First-principles data

1. Be4IBrF6 [C2]: DFT (r2SCAN) magnetic moment 0.00 μB per atom
2. AgCd2NbF6 [P-31m]: vdW-DF3-opt2 magnetic moment 0.00 μB per atom
3. Rb4ZnSbCl3 [P4/nmm]: hybrid DFT (HSE06) magnetic moment 0.00 μB per atom
4. 4H-SnSe2: r²SCAN+rVV10 magnetic moment 0.00 μB per atom
5. Ti3Rh [Pm-3n]: r²SCAN+rVV10 (remark: the magnetic order is undecided) magnetic moment 0.10 μB per atom
6. Sc3Cd4 [R-3]: DFT (r2SCAN) magnetic moment 0.00 μB per atom
7. K4HgSb2 [R-3m]: r²SCAN+rVV10 magnetic moment 0.00 μB per atom
8. Li2SnSiS4 [Cm]: DFT (PBEsol) magnetic moment 0.00 μB per atom
9. CoSn-type PtTl: DFT (r2SCAN) magnetic moment 0.00 μB per atom
10. LiBaLuO3 [Cmcm]: r²SCAN+rVV10 magnetic moment 0.00 μB per atom
11. CaCu2 [Imma]: DFT (r2SCAN) magnetic moment 0.00 μB per atom
12. Tc2OsZn [Fm-3m]: DFT (r2SCAN) (remark: the magnetic order is undecided) magnetic moment 0.00 μB per atom